Simulation summary

r2SCAN+rVV10 predicts that the reaction [C6H6N]* + Ru(tmm)(CO)3 → [C6H6N]Ru(tmm)(CO)2* + CO (Ru(tmm)(CO)3 = tricarbonyl(trimethylenemethane)ruthenium) at a full inhibitor layer of aniline (bound by aniline → C6H6N* + H*; 1.4 per nm²) on dried amorphous SiO2, with strained, exposed Si and 1.4 free OH per nm² (1.45 nm² cell) (remark: an unconfirmed saddle; one patch of a glass that a learned potential made; the slab has a lower form) has a d$_{TS}$(Ru–N), reacting atoms of 2.94 Å and a d$_{TS}$(Ru–C), reacting atoms of 2.80 Å.